optB86b-vdW predicts that La replacing Y (LaY) (9-fold site) in monoclinic Y₂I₃ (C2/m) (1 out of 12) (remark: doubtful: it includes the strain energy of another functional's geometry) has a ΔE_sub of 0.02 eV.

PBEsol predicts that Y6As4PBi (C2/m) has an average volume per atom of 24.5 Å^3/atom.

PBEsol gives Zn replacing Ga (ZnGa) in orthorhombic KGaSb₄ (Pnma) (1 out of 8) a calculated gap between the highest occupied and lowest unoccupied levels of 0.000 eV.

r2SCAN gives a neutral Ga vacancy (VGa) (site 1 of 3) in monoclinic ordered Ga₀.₇₅Al₀.₂₅P₀.₅As₀.₅ (Pm) (32-atom supercell, referenced to the pure elements) an E_form of 4.58 eV.

MACE-MPA-0 (machine-learned potential) predicts that Sn substituting for Sb (site 4 of 7) in InGa5AlSb7 (Cm) (1 in 21) has a ΔE_sub of 0.42 eV.

r2SCAN gives Al5InPAs5 (R3) an average volume per atom of 23.3 Å^3/atom.

LDA gives a neutral Al vacancy (VAl) (site 1 of 2) in trigonal ScInAlN₃ (P3m1) (36-atom supercell, referenced to the pure elements) (remark: doubtful: it includes the strain energy of another functional's geometry) an E_form of 8.79 eV.

vdW-DF gives tetragonal zinc indium selenide (P4̄2m) an elastic stiffness constant C33 of 45.24 GPa, an elastic stiffness constant C44 of 23.67 GPa, a νH of 0.275, a polycrystalline longitudinal sound velocity of 3.374 km/s, a vt (polycrystal) of 1.881 km/s and a Debye temperature ΘD from the average sound velocity of 200.2 K.

r2SCAN gives the (0001) surface of Fe (R-3m) (7.7 Å film) a magnetic moment per atom of 2.71 μ_B/atom.

SOGGA predicts that the (100) facet of tetragonal Pt₂CuZn (I4/mmm) (5.9 Å thick) has a DOS near EF (about ±0.2 eV) of 0.524 states/eV per atom.

PET-OMat-S (machine-learned potential) gives cubic Hf₄Ir₃RhCo₄Ga₄ (P4̄3m) a Voigt–Reuss–Hill shear modulus of 51.25 GPa, an isotropic Young's modulus in the Voigt–Reuss–Hill (VRH) scheme of 140.7 GPa, a frequency of the highest optical mode at Γ in the computed cell of 205.6 1/cm, an alloy formation enthalpy from the F4̄3m parent compounds HfRhCoGa and HfIrCoGa of -0.618 meV/atom, a νH of 0.372 and a polycrystalline longitudinal sound velocity of 4.364 km/s.

rMS-RPBEl gives S replacing O (SO) (next to 2 Al and 2 Ga) in orthorhombic CuGa₃Al₂O₈ (Imm2) (1 out of 16) (remark: doubtful: it includes the strain energy of another functional's geometry) a ΔE_sub of 3.24 eV.

r2SCAN gives a neutral Sb vacancy (VSb) in monoclinic ordered GaP₀.₂₅As₀.₅Sb₀.₂₅ (Pm) (32-atom supercell, referenced to the pure elements) (remark: doubtful) an E_form of 2.41 eV.

PBEsol predicts that monoclinic Ca₂AgCu₂ (C2/c) (remark: without LO-TO splitting) has a highest optical phonon frequency at Γ of 205 1/cm.

PBEsol predicts that tetragonal ZrCoPt₂ (I4/mmm) has a DOS near EF (about ±0.4 eV) of 0.749 states/eV per atom, a spin polarization near the Fermi level of -51.04 % and a largest atomic spin magnetic moment of 1.407 μ_B.

HISS predicts that a slab model of the (110) surface of RbScO₂ (around 10 Å in thickness, indices relative to the ordered structure's axes, outermost Rb exchanged for K) has a calculated Eg (direct) of 4.708 eV.